Relaxed structures from a DFT study of interstitial B in GaAl7N8 (Cm)

They can include metastable forms and reference structures, such as a clean host or a free molecule. Learned potentials proposed many of the starting structures, and made any amorphous part.

A periodic cell (Al28BGa4N32, net moment 1 μB), relaxed in HSE06 with forces of up to 0.25 eV/Å left:
65
Lattice="-5.0094 -6.2314 -5.3961 5.0094 -6.2314 5.3961 -5.0098 -6.2314 5.3975" pbc="T T T"
Al -5.015 -7.772 -2.707
N -4.398 -9.337 -1.886
Al -2.523 -9.318 -1.864
Al -7.498 -9.35 -1.779
N -4.42 -6.199 -1.806
Al -2.495 -6.198 -1.817
Al -2.455 -3.127 -1.795
N -2.035 -9.211 -0.091
Al -0.164 -9.117 -0.073
N -6.867 -9.336 -0.012
Ga -4.906 -9.345 -0.028
N -1.965 -6.195 -0.002
Ga -0.016 -6.199 0.01
Al 0 -3.153 0.009
N -1.893 -3.117 0.016
Al -7.135 -10.949 0.896
N -4.316 -10.935 0.916
Al -2.298 -10.851 0.923
N 0.635 -7.776 0.912
N -4.404 -7.742 0.904
Al -2.537 -7.736 0.905
Al -2.506 -4.654 0.914
N 0.633 -4.649 0.92
N 0.64 -1.659 0.923
N -0.275 -10.531 1.123
N -6.908 -13.986 2.681
Al -5.01 -14.013 2.696
N -1.899 -14.018 2.714
N -6.79 -10.902 2.739
Al -4.889 -10.906 2.717
Al -5.02 -7.816 2.654
N -1.884 -7.807 2.686
Al 0.017 -7.799 2.692
N -1.896 -4.665 2.703
Al 0.006 -4.673 2.69
N -2.042 -10.906 2.856
Al -0.166 -10.837 2.947
N -4.352 -6.273 3.465
N -4.415 -15.577 3.621
N -4.399 -12.495 3.587
Al -2.524 -12.498 3.649
N -4.423 -9.316 3.617
Al -2.545 -9.308 3.639
N 0.65 -9.319 3.617
Al -2.443 -6.239 3.588
N 0.623 -6.229 3.561
Al 2.505 -6.229 3.568
Ga -5.039 -6.463 5.24
N -1.746 -6.294 5.346
N -1.896 -12.473 5.425
Al -0.002 -12.456 5.412
N -1.939 -9.336 5.421
Ga 0.007 -9.317 5.441
N 3.054 -6.263 5.365
Al 0.133 -6.246 5.378
B -4.138 -17.354 6.194
Al -2.477 -14.04 6.298
Al -2.484 -10.91 6.302
N 0.614 -10.924 6.324
Al -2.47 -7.762 6.289
N 0.657 -7.762 6.348
Al 2.531 -7.797 6.313
N -1.901 -14.028 8.094
N -1.887 -10.898 8.098
Al 0.009 -10.907 8.104

A periodic cell (Al28BGa4N32, charge -2, net moment 1 μB), relaxed in HSE06 with forces of up to 0.13 eV/Å left:
65
Lattice="-5.0094 -6.2314 -5.3961 5.0094 -6.2314 5.3961 -5.0098 -6.2314 5.3975" pbc="T T T"
Al -4.992 -7.801 -2.713
Al -2.549 -6.3 -2.016
N -4.343 -9.306 -1.801
N -4.437 -6.23 -1.845
Al -2.482 -3.157 -1.784
Al -2.406 -9.117 -1.662
N -1.934 -7.445 -0.699
Ga -5.006 -9.369 0.004
N -6.95 -9.335 -0.001
Al -0.044 -9.311 0.027
Al -4.879 -6.217 0.022
B -1.875 -6.184 0.02
N -1.901 -3.1 0.015
Al -0.001 -3.142 0.011
N -1.892 -9.629 0.156
Al -7.501 -10.91 0.848
N -4.431 -10.981 0.937
N 0.64 -10.874 0.905
Al -2.537 -8.005 0.949
N 0.684 -7.823 0.938
Al -2.577 -4.62 0.943
N 0.588 -1.58 0.872
Al -2.541 -11.063 0.972
N -4.414 -7.805 0.96
N 0.774 -4.53 0.99
N -6.895 -14.032 2.374
N -6.907 -10.909 2.635
Al -5.052 -13.994 2.713
N -1.881 -14.035 2.709
N -1.888 -10.963 2.733
Al -5.019 -10.948 2.726
Al 0.004 -10.903 2.679
N -1.887 -7.85 2.72
Al -5.018 -7.795 2.723
Al 0.019 -7.783 2.68
N -1.871 -4.602 2.72
Al 0.054 -4.626 2.708
N -4.38 -6.221 3.539
Al -2.474 -6.216 3.491
N -4.424 -15.551 3.625
Al -2.521 -15.555 3.612
N -4.32 -12.469 3.563
N -4.425 -9.37 3.596
Al -2.517 -9.407 3.568
N 0.633 -9.35 3.55
N 0.595 -6.222 3.595
Al 2.503 -6.205 3.606
Al -2.445 -12.492 3.651
N -1.938 -9.367 5.314
N -1.918 -6.216 5.291
N -1.83 -12.46 5.443
Ga -0.013 -9.307 5.386
N 3.056 -6.304 5.399
Al -0.021 -6.249 5.386
Ga -4.905 -12.357 5.471
Al -2.538 -7.799 6.118
Al -2.454 -14.011 6.33
Al 2.513 -7.818 6.315
N 0.636 -7.745 6.313
Al -2.388 -10.864 6.364
N 0.528 -10.856 6.368
N -1.896 -14.025 8.138
Al -0.032 -10.865 8.142
N -1.894 -10.856 8.187
Ga -0.013 -12.443 10.777

A periodic cell (Al28BGa4N32, charge -3), relaxed in HSE06 with forces of up to 0.16 eV/Å left:
65
Lattice="-5.0094 -6.2314 -5.3961 5.0094 -6.2314 5.3961 -5.0098 -6.2314 5.3975" pbc="T T T"
Al -4.979 -7.796 -2.717
Al -2.512 -6.264 -1.965
N -4.433 -6.233 -1.857
N -4.34 -9.307 -1.804
Al -2.475 -3.18 -1.773
Al -2.404 -9.091 -1.648
N -1.964 -7.489 -0.718
Ga -4.994 -9.37 0.007
N -6.946 -9.326 -0.009
Al -0.062 -9.306 0.026
Al -4.814 -6.213 0.026
B -1.946 -6.178 0.021
N -1.897 -3.076 0.025
Al -0.006 -3.148 0.011
Ga 0.025 -6.122 0.083
N -1.888 -9.652 0.176
Al -7.5 -10.907 0.827
N -4.431 -10.993 0.938
N 0.642 -10.874 0.899
N 0.679 -7.824 0.939
Al -2.565 -4.632 0.929
N 0.589 -1.582 0.861
Al -2.542 -11.071 0.983
Al -2.497 -7.952 0.957
N -4.408 -7.819 0.966
N 0.766 -4.539 0.989
N -6.89 -14.016 2.342
N -6.902 -10.889 2.592
Al -5.067 -13.991 2.715
N -1.876 -14.024 2.713
Al -5.027 -10.953 2.726
N -1.888 -10.977 2.744
Al 0.008 -10.91 2.676
Al -5.02 -7.801 2.718
Al 0.019 -7.791 2.683
N -1.867 -4.575 2.726
Al 0.049 -4.624 2.708
N -1.876 -7.882 2.755
Al -2.466 -6.217 3.445
N -4.381 -6.222 3.529
N -4.424 -15.548 3.626
Al -2.521 -15.544 3.611
N -4.326 -12.472 3.571
N -4.427 -9.376 3.597
Al -2.518 -9.423 3.575
N 0.639 -9.359 3.553
N 0.598 -6.223 3.593
Al 2.505 -6.206 3.611
Al -2.448 -12.496 3.669
N -1.943 -9.381 5.321
N -1.921 -6.211 5.263
Ga -0.016 -9.308 5.388
Al -0.028 -6.252 5.382
N 3.06 -6.306 5.401
N -1.813 -12.464 5.453
Al -2.537 -7.792 6.1
Al -2.456 -14.01 6.33
Al 2.512 -7.812 6.323
N 0.637 -7.742 6.311
Al -2.393 -10.876 6.366
N 0.527 -10.841 6.378
N -1.899 -14.028 8.143
Al -0.035 -10.86 8.143
N -1.897 -10.859 8.189
Ga -0.009 -12.441 10.771

A periodic cell (Al28BGa4N32, charge -1, net moment 2 μB), relaxed in HSE06 with forces of up to 0.16 eV/Å left:
65
Lattice="-5.0094 -6.2314 -5.3961 5.0094 -6.2314 5.3961 -5.0098 -6.2314 5.3975" pbc="T T T"
Al -5.013 -7.775 -2.708
N -4.398 -9.349 -1.9
Al -2.524 -9.309 -1.88
Al -7.508 -9.365 -1.766
N -4.431 -6.234 -1.757
Al -2.511 -6.187 -1.841
Al -2.455 -3.136 -1.799
N -2.043 -9.189 -0.127
Al -0.128 -9.172 -0.083
N -6.83 -9.32 -0.013
Ga -4.888 -9.345 -0.029
N -1.969 -6.188 -0.014
Ga -0.022 -6.213 0.001
Al -0.003 -3.157 0.003
N -1.897 -3.116 0.015
Al -7.219 -10.936 0.888
N -4.289 -10.933 0.911
Al -2.27 -10.83 0.938
N 0.641 -7.781 0.897
N -4.395 -7.746 0.924
Al -2.526 -7.738 0.892
Al -2.509 -4.654 0.909
N 0.63 -4.658 0.912
N 0.63 -1.678 0.917
N -0.361 -10.451 1.166
N -6.912 -13.975 2.666
Al -5.017 -14.004 2.677
N -1.899 -14.031 2.719
N -6.767 -10.892 2.737
Al -4.877 -10.908 2.705
Al -5.016 -7.821 2.669
N -1.882 -7.807 2.684
Al 0.019 -7.829 2.678
N -1.897 -4.671 2.696
Al 0.005 -4.684 2.683
N -2.051 -10.926 2.899
Al -0.133 -10.883 2.904
N -4.357 -6.28 3.468
N -4.42 -15.554 3.577
N -4.399 -12.5 3.583
N -4.413 -9.322 3.619
Al -2.532 -9.318 3.644
N 0.654 -9.341 3.621
Al -2.453 -6.235 3.593
N 0.626 -6.242 3.552
Al 2.513 -6.232 3.579
Al -2.525 -12.511 3.662
Ga -5.001 -6.409 5.282
N -1.75 -6.281 5.343
N -1.901 -12.477 5.442
Al -0.007 -12.467 5.434
N -1.94 -9.325 5.431
Ga 0.006 -9.319 5.436
N 3.068 -6.257 5.371
Al 0.128 -6.234 5.372
B -4.167 -17.299 6.229
Al -2.475 -14.049 6.303
Al -2.486 -10.907 6.302
N 0.611 -10.925 6.33
N 0.661 -7.752 6.331
Al 2.539 -7.788 6.314
Al -2.487 -7.74 6.286
N -1.9 -14.031 8.1
N -1.886 -10.9 8.097
Al 0.013 -10.907 8.113

A periodic cell (Al28BGa4N32, charge -1), relaxed in HSE06 with forces of up to 0.21 eV/Å left:
65
Lattice="-5.0094 -6.2314 -5.3961 5.0094 -6.2314 5.3961 -5.0098 -6.2314 5.3975" pbc="T T T"
Al -5.005 -7.773 -2.722
N -4.399 -9.345 -1.897
Al -2.526 -9.31 -1.878
Al -7.496 -9.355 -1.776
N -4.416 -6.2 -1.803
Al -2.491 -6.194 -1.821
Al -2.444 -3.132 -1.794
N -2.047 -9.179 -0.122
Al -0.162 -9.129 -0.052
Ga -4.899 -9.359 -0.035
N -6.849 -9.327 -0.018
Al -5.004 -6.231 0.017
N -1.966 -6.183 0.002
Ga -0.017 -6.204 0.003
N -1.89 -3.118 0.02
Al -7.255 -10.91 0.928
N -4.283 -10.931 0.913
Al -2.247 -10.847 0.928
N -4.407 -7.756 0.895
N 0.643 -7.763 0.906
Al -2.542 -7.734 0.897
N 0.633 -4.662 0.911
Al -2.51 -4.646 0.919
N 0.645 -1.703 0.92
N -0.375 -10.446 1.175
Al -5.017 -7.825 2.648
N -6.904 -13.979 2.668
Al -5.007 -14.016 2.695
N -1.891 -14.022 2.716
Al -4.87 -10.914 2.705
N -1.876 -7.811 2.68
Al 0.025 -7.826 2.683
N -1.893 -4.671 2.703
Al 0.008 -4.68 2.682
N -6.76 -10.902 2.755
N -2.05 -10.914 2.905
Al -0.152 -10.821 2.929
N -4.341 -6.298 3.412
N -4.414 -15.578 3.621
N -4.394 -12.506 3.588
N -4.416 -9.324 3.611
Al -2.539 -9.309 3.647
N 0.671 -9.319 3.639
Al -2.45 -6.245 3.592
N 0.615 -6.236 3.558
Al 2.505 -6.237 3.578
Al -2.52 -12.506 3.659
Ga -4.989 -6.436 5.24
N -1.887 -12.479 5.434
Al -5.006 -9.39 5.399
N -1.929 -9.332 5.429
Ga 0.013 -9.312 5.445
N -1.764 -6.265 5.36
N 3.059 -6.277 5.357
Al 0.122 -6.229 5.384
B -4.234 -17.368 6.192
Al -2.476 -14.047 6.3
Al -2.483 -10.911 6.3
N 0.61 -10.922 6.325
Al -2.482 -7.753 6.281
N 0.653 -7.755 6.348
Al 2.535 -7.787 6.309
N -1.898 -14.033 8.091
N -1.887 -10.901 8.096
Al 0.014 -10.921 8.113

A periodic cell (Al28BGa4N32, charge +3), relaxed in DD-RSH-CAM with forces of up to 0.13 eV/Å left:
65
Lattice="-5.0094 -6.2314 -5.3961 5.0094 -6.2314 5.3961 -5.0098 -6.2314 5.3975" pbc="T T T"
Al -5.109 -7.622 -2.593
N -4.334 -9.347 -2.121
Al -2.337 -9.346 -1.794
N -4.39 -6.182 -1.773
Al -2.481 -6.21 -1.805
Al -2.502 -3.115 -1.839
N -6.939 -9.345 -0.015
N -1.891 -9.347 0.009
N -1.923 -6.209 0.013
N -1.928 -3.114 -0.018
Ga -5.033 -9.347 0.085
Al -7.493 -10.917 0.905
N -4.376 -10.936 0.878
Al -2.48 -10.905 0.91
N 0.632 -10.895 0.93
N -4.375 -7.756 0.878
Al -2.48 -7.788 0.91
N 0.632 -7.798 0.93
Al -2.511 -4.668 0.91
N 0.663 -4.393 1.068
N 0.664 -1.839 1.068
B 0.773 -3.117 1.798
N -6.861 -14.003 2.72
Al -4.965 -14.014 2.716
N -1.926 -14.005 2.72
N -6.889 -10.904 2.688
Al -5.001 -10.91 2.666
N -1.887 -10.901 2.697
Al 0.006 -10.876 2.709
Al -5.001 -7.783 2.666
N -1.887 -7.792 2.697
Al 0.006 -7.817 2.709
N -1.927 -4.688 2.72
Al -0.1 -4.84 2.804
N -4.392 -9.346 3.532
N -4.414 -15.578 3.62
Al -2.525 -15.578 3.602
N -4.377 -12.426 3.578
Al -2.498 -12.425 3.608
Al -2.479 -9.346 3.584
N 0.635 -9.347 3.551
N -4.376 -6.266 3.578
Al -2.498 -6.267 3.609
N 0.619 -6.28 3.624
Al 2.528 -6.251 3.59
Al -5.111 -9.346 5.196
Ga -5.034 -18.611 5.35
Al -4.986 -15.578 5.418
Ga -5.033 -12.541 5.352
N -1.898 -12.453 5.401
Al 0.019 -12.438 5.413
N -1.913 -9.347 5.391
Ga 0.042 -9.346 5.388
Al 0.018 -6.256 5.413
N 3.086 -6.253 5.408
N -1.899 -6.24 5.402
Al -2.484 -14.006 6.302
Al -2.354 -10.903 6.312
N 0.621 -10.934 6.335
Al -2.355 -7.791 6.312
N 0.621 -7.758 6.336
Al 2.498 -7.792 6.306
N -1.88 -14.021 8.085
N -1.852 -10.92 8.117
Al 0.045 -10.91 8.112

A periodic cell (Al28BGa4N32, charge +2, net moment 1 μB), relaxed in DD-RSH-CAM with forces of up to 0.11 eV/Å left:
65
Lattice="-5.0094 -6.2314 -5.3961 5.0094 -6.2314 5.3961 -5.0098 -6.2314 5.3975" pbc="T T T"
Al -5.112 -7.661 -2.614
N -4.358 -9.347 -2.053
Al -2.377 -9.346 -1.841
N -4.401 -6.198 -1.78
Al -2.484 -6.21 -1.801
Al -2.498 -3.115 -1.836
N -6.944 -9.347 -0.01
Ga -5.019 -9.346 0.027
N -1.898 -9.346 -0.013
N -1.928 -6.206 0.013
N -1.936 -3.115 -0.011
Al -7.496 -10.921 0.905
N -4.382 -10.932 0.878
Al -2.483 -10.902 0.894
N 0.626 -10.897 0.923
N -4.382 -7.761 0.878
Al -2.483 -7.791 0.894
N 0.626 -7.796 0.923
Al -2.514 -4.671 0.914
N 0.646 -4.444 1.041
N 0.646 -1.786 1.041
B 0.999 -3.115 1.804
N -6.844 -13.978 2.734
Al -4.963 -14.003 2.725
N -1.935 -14.005 2.724
N -6.892 -10.901 2.691
Al -5.001 -10.904 2.669
N -1.889 -10.899 2.685
Al 0.006 -10.883 2.702
Al -5 -7.789 2.669
N -1.889 -7.794 2.685
Al 0.006 -7.809 2.702
N -1.935 -4.688 2.724
Al -0.102 -4.801 2.783
N 0.638 -9.346 3.544
N -4.411 -15.578 3.614
Al -2.527 -15.578 3.607
N -4.372 -12.418 3.585
Al -2.494 -12.419 3.616
N -4.401 -9.346 3.556
Al -2.483 -9.346 3.576
N -4.372 -6.275 3.585
Al -2.493 -6.274 3.616
N 0.608 -6.264 3.616
Al 2.526 -6.251 3.595
Al -5.11 -9.346 5.246
Ga -5.019 -18.666 5.379
Al -4.998 -15.578 5.407
Ga -5.019 -12.49 5.379
N -1.904 -12.439 5.412
Al 0.007 -12.438 5.412
N -1.893 -9.346 5.355
Ga 0.044 -9.346 5.385
N -1.903 -6.253 5.412
Al 0.007 -6.255 5.413
N 3.082 -6.255 5.409
Al -2.486 -14.004 6.301
Al -2.39 -10.864 6.334
N 0.622 -10.936 6.336
Al -2.391 -7.829 6.334
N 0.622 -7.757 6.336
Al 2.496 -7.79 6.31
N -1.883 -14.023 8.088
N -1.834 -10.946 8.13
Al 0.047 -10.922 8.121

A periodic cell (Al28BGa4N32, charge +1), relaxed in DD-RSH-CAM with forces of up to 0.15 eV/Å left:
65
Lattice="-5.0094 -6.2314 -5.3961 5.0094 -6.2314 5.3961 -5.0098 -6.2314 5.3975" pbc="T T T"
Al -5.124 -7.691 -2.614
N -4.411 -9.359 -2
Al -2.406 -9.36 -1.928
N -4.408 -6.215 -1.775
Al -2.481 -6.217 -1.789
Al -2.496 -3.127 -1.83
Al -0.107 -3.128 -0.115
N -6.947 -9.361 0.007
Ga -5.01 -9.358 0.012
N -1.912 -9.359 -0.042
Al -0.004 -9.36 0.001
N -1.93 -6.215 0.02
Ga 0.002 -6.242 0.006
N -1.948 -3.128 -0.004
Ga 0.002 -0.013 0.006
Al -7.495 -10.945 0.91
N -4.386 -10.949 0.887
Al -2.484 -10.909 0.878
N 0.625 -10.907 0.923
N -4.383 -7.769 0.889
Al -2.481 -7.809 0.878
N 0.627 -7.813 0.921
Al -2.507 -4.687 0.927
N 0.602 -4.494 1.029
N 0.602 -1.762 1.032
B 1.122 -3.125 1.823
Al -4.951 -14.005 2.737
N -1.95 -14.012 2.742
N -6.894 -10.908 2.701
Al -5.002 -10.914 2.678
N -1.892 -10.91 2.673
Al 0.002 -10.901 2.7
Al -5.001 -7.806 2.678
N -1.889 -7.807 2.674
Al 0.005 -7.818 2.698
N -1.949 -4.706 2.742
N -6.807 -13.949 2.767
Al -0.113 -4.796 2.78
N 0.645 -9.359 3.536
N -4.399 -15.59 3.618
Al -2.523 -15.591 3.624
N -4.363 -12.421 3.597
Al -2.489 -12.416 3.637
N -4.404 -9.36 3.576
Al -2.479 -9.359 3.567
N -4.362 -6.298 3.597
Al -2.488 -6.302 3.636
N 0.601 -6.271 3.621
Al 2.529 -6.271 3.608
N -1.858 -9.359 5.307
N -1.917 -12.424 5.436
Al -0.013 -12.446 5.424
Ga 0.055 -9.361 5.385
N -1.915 -6.294 5.435
Al -0.011 -6.274 5.424
N 3.08 -6.271 5.417
Al -2.483 -14.006 6.306
N 0.634 -10.952 6.342
N 0.634 -7.77 6.341
Al 2.502 -7.8 6.322
Al -2.418 -10.796 6.389
Al -2.417 -7.921 6.388
N -1.884 -14.042 8.097
Al 0.059 -10.944 8.134
N -1.798 -11.002 8.164

A periodic cell (Al28BGa4N32, net moment 1 μB), relaxed in DD-RSH-CAM with forces of up to 0.21 eV/Å left:
65
Lattice="-5.0094 -6.2314 -5.3961 5.0094 -6.2314 5.3961 -5.0098 -6.2314 5.3975" pbc="T T T"
Al -5.01 -7.772 -2.708
N -4.396 -9.337 -1.889
Al -2.525 -9.314 -1.867
Al -7.502 -9.35 -1.781
N -4.423 -6.196 -1.803
Al -2.495 -6.197 -1.814
Al -2.456 -3.127 -1.798
N -2.038 -9.213 -0.09
Al -0.168 -9.12 -0.069
N -6.866 -9.332 -0.015
Ga -4.905 -9.341 -0.033
N -1.965 -6.194 0.001
Ga -0.014 -6.198 0.009
Al 0.005 -3.154 0.009
N -1.891 -3.117 0.015
Al -7.131 -10.943 0.896
N -4.321 -10.932 0.916
Al -2.295 -10.856 0.926
N 0.628 -7.777 0.911
N -4.406 -7.745 0.907
Al -2.541 -7.735 0.904
Al -2.51 -4.653 0.915
N 0.63 -4.649 0.92
N 0.638 -1.661 0.921
N -0.271 -10.535 1.119
N -6.905 -13.982 2.679
Al -5.006 -14.007 2.694
N -1.893 -14.019 2.715
N -6.787 -10.902 2.74
Al -4.888 -10.911 2.717
Al -5.015 -7.812 2.655
N -1.883 -7.805 2.684
Al 0.019 -7.802 2.693
N -1.896 -4.667 2.703
Al 0.006 -4.671 2.689
N -2.039 -10.904 2.859
Al -0.166 -10.835 2.941
N -4.352 -6.272 3.466
N -4.421 -15.572 3.622
N -4.394 -12.494 3.588
Al -2.523 -12.497 3.648
N -4.423 -9.319 3.614
Al -2.545 -9.307 3.64
N 0.649 -9.322 3.617
Al -2.443 -6.24 3.592
N 0.623 -6.23 3.559
Al 2.503 -6.232 3.566
Ga -5.045 -6.467 5.237
N -1.895 -12.473 5.427
Al 0.002 -12.458 5.416
N -1.939 -9.338 5.42
Ga 0.009 -9.316 5.441
N -1.742 -6.291 5.351
N 3.05 -6.269 5.364
Al 0.136 -6.248 5.378
B -4.135 -17.353 6.194
Al -2.484 -14.041 6.299
Al -2.488 -10.908 6.304
N 0.61 -10.924 6.327
Al -2.471 -7.765 6.287
N 0.656 -7.761 6.347
Al 2.526 -7.798 6.316
N -1.896 -14.028 8.091
N -1.886 -10.898 8.099
Al 0.01 -10.908 8.106

A periodic cell (Al28BGa4N32, charge -2, net moment 1 μB), relaxed in DD-RSH-CAM with forces of up to 0.17 eV/Å left:
65
Lattice="-5.0094 -6.2314 -5.3961 5.0094 -6.2314 5.3961 -5.0098 -6.2314 5.3975" pbc="T T T"
Al -4.995 -7.803 -2.715
Al -2.553 -6.303 -2.016
N -4.346 -9.305 -1.804
N -4.441 -6.232 -1.847
Al -2.479 -3.154 -1.787
Al -2.412 -9.113 -1.66
N -1.946 -7.437 -0.696
Ga -5.003 -9.37 0.003
N -6.947 -9.337 -0.002
Al -0.038 -9.317 0.029
Al -4.881 -6.217 0.023
B -1.876 -6.179 0.022
N -1.901 -3.095 0.016
Al 0.003 -3.141 0.013
N -1.888 -9.623 0.154
N -4.429 -10.981 0.937
Al -7.504 -10.907 0.851
N 0.639 -10.878 0.91
Al -2.541 -8.005 0.947
N 0.683 -7.827 0.94
Al -2.581 -4.613 0.947
N 0.59 -1.58 0.874
Al -2.538 -11.058 0.967
N -4.418 -7.804 0.961
N 0.771 -4.535 0.989
N -6.891 -14.032 2.379
N -6.906 -10.912 2.636
Al -5.047 -13.991 2.709
N -1.883 -14.036 2.708
N -1.888 -10.96 2.731
Al -5.017 -10.949 2.723
Al 0.004 -10.901 2.681
N -1.888 -7.851 2.718
Al -5.016 -7.795 2.723
Al 0.019 -7.788 2.68
N -1.875 -4.604 2.724
Al 0.053 -4.624 2.706
N 0.637 -9.353 3.549
N -4.38 -6.223 3.539
Al -2.474 -6.219 3.498
N -4.428 -15.552 3.622
Al -2.522 -15.556 3.615
N -4.316 -12.469 3.559
Al -2.444 -12.49 3.645
N -4.425 -9.371 3.596
Al -2.515 -9.406 3.573
N 0.593 -6.223 3.59
Al 2.501 -6.202 3.609
N -1.937 -9.366 5.317
N -1.914 -6.217 5.3
N -1.835 -12.463 5.443
Ga -0.012 -9.309 5.383
N 3.058 -6.3 5.399
Al -0.014 -6.249 5.385
Ga -4.893 -12.365 5.466
Al -2.536 -7.803 6.125
Al -2.458 -14.018 6.329
Al 2.512 -7.812 6.312
N 0.635 -7.747 6.311
Al -2.395 -10.861 6.362
N 0.525 -10.856 6.369
N -1.893 -14.019 8.135
Al -0.031 -10.869 8.142
N -1.891 -10.858 8.182
Ga -0.01 -12.445 10.777

A periodic cell (Al28BGa4N32, charge -3), relaxed in DD-RSH-CAM with forces of up to 0.22 eV/Å left:
65
Lattice="-5.0094 -6.2314 -5.3961 5.0094 -6.2314 5.3961 -5.0098 -6.2314 5.3975" pbc="T T T"
Al -4.982 -7.798 -2.716
Al -2.515 -6.267 -1.964
N -4.436 -6.234 -1.859
N -4.346 -9.307 -1.806
Al -2.473 -3.18 -1.775
Al -2.413 -9.085 -1.644
N -1.98 -7.486 -0.717
Ga -4.993 -9.368 0.006
N -6.945 -9.328 -0.01
Al -0.053 -9.313 0.028
Al -4.817 -6.214 0.027
B -1.944 -6.177 0.022
N -1.899 -3.072 0.027
Al -0.004 -3.147 0.013
Ga 0.037 -6.13 0.076
N -1.881 -9.644 0.174
Al -7.503 -10.905 0.83
N -4.429 -10.99 0.937
N 0.641 -10.88 0.903
N 0.68 -7.829 0.939
Al -2.567 -4.63 0.933
N 0.591 -1.583 0.866
Al -2.54 -11.063 0.978
Al -2.502 -7.95 0.955
N -4.412 -7.817 0.969
N 0.763 -4.543 0.987
N -6.882 -14.015 2.349
N -6.899 -10.892 2.591
Al -5.06 -13.987 2.71
N -1.88 -14.026 2.71
Al -5.024 -10.954 2.725
N -1.888 -10.971 2.74
Al 0.009 -10.909 2.679
Al -5.018 -7.8 2.719
Al 0.019 -7.794 2.681
N -1.87 -4.576 2.731
Al 0.048 -4.623 2.704
N -1.877 -7.883 2.753
N -4.381 -6.224 3.532
Al -2.468 -6.219 3.45
N -4.429 -15.548 3.622
Al -2.522 -15.544 3.613
N -4.32 -12.472 3.565
N -4.427 -9.377 3.598
Al -2.516 -9.42 3.581
N 0.642 -9.359 3.551
N 0.595 -6.224 3.59
Al 2.503 -6.204 3.612
Al -2.445 -12.493 3.662
N -1.942 -9.378 5.325
N -1.918 -6.214 5.27
Ga -0.014 -9.311 5.385
Al -0.022 -6.25 5.382
N 3.059 -6.299 5.401
N -1.819 -12.465 5.451
Al -2.536 -7.796 6.111
Al -2.458 -14.016 6.33
Al 2.511 -7.805 6.318
N 0.636 -7.744 6.307
Al -2.398 -10.873 6.365
N 0.525 -10.842 6.379
N -1.896 -14.025 8.142
Al -0.033 -10.865 8.142
N -1.893 -10.86 8.185
Ga -0.009 -12.446 10.772

A periodic cell (Al28BGa4N32, charge -1, net moment 2 μB), relaxed in DD-RSH-CAM with forces of up to 0.17 eV/Å left:
65
Lattice="-5.0094 -6.2314 -5.3961 5.0094 -6.2314 5.3961 -5.0098 -6.2314 5.3975" pbc="T T T"
Al -5.01 -7.778 -2.708
N -4.395 -9.349 -1.9
Al -2.525 -9.306 -1.88
Al -7.511 -9.36 -1.767
N -4.434 -6.231 -1.76
Al -2.511 -6.185 -1.837
Al -2.455 -3.134 -1.8
N -2.046 -9.189 -0.124
Al -0.132 -9.175 -0.079
N -6.831 -9.316 -0.015
Ga -4.888 -9.342 -0.031
Al -5.012 -6.236 0.037
N -1.966 -6.186 -0.01
Ga -0.017 -6.213 -0.001
Al 0.002 -3.158 0.004
N -1.894 -3.118 0.016
Al -7.215 -10.932 0.889
N -4.293 -10.93 0.912
Al -2.267 -10.836 0.937
N 0.635 -7.783 0.898
N -4.396 -7.746 0.925
Al -2.53 -7.735 0.892
Al -2.512 -4.655 0.913
N 0.626 -4.658 0.914
N 0.627 -1.678 0.916
N -0.36 -10.459 1.161
N -6.911 -13.972 2.665
Al -5.014 -14 2.678
N -1.896 -14.027 2.716
N -6.764 -10.891 2.738
Al -4.877 -10.91 2.707
Al -5.011 -7.817 2.669
N -1.88 -7.808 2.683
Al 0.022 -7.83 2.679
N -1.896 -4.671 2.7
Al 0.007 -4.681 2.684
N -2.047 -10.924 2.898
Al -0.134 -10.879 2.899
N -4.356 -6.279 3.469
N -4.426 -15.553 3.579
N -4.396 -12.499 3.581
N -4.413 -9.322 3.617
Al -2.533 -9.319 3.645
N 0.654 -9.342 3.619
Al -2.452 -6.238 3.595
N 0.625 -6.241 3.554
Al 2.511 -6.233 3.576
Al -2.524 -12.508 3.661
Ga -5.007 -6.414 5.278
N -1.747 -6.281 5.347
N -1.898 -12.477 5.443
N -1.94 -9.329 5.431
Ga 0.009 -9.319 5.435
N 3.064 -6.264 5.368
Al 0.131 -6.235 5.375
B -4.164 -17.298 6.229
Al -2.48 -14.048 6.303
Al -2.491 -10.907 6.303
N 0.609 -10.926 6.331
N 0.657 -7.753 6.333
Al 2.53 -7.79 6.314
Al -2.489 -7.744 6.284
N -1.895 -14.032 8.097
N -1.886 -10.899 8.097
Al 0.014 -10.909 8.113
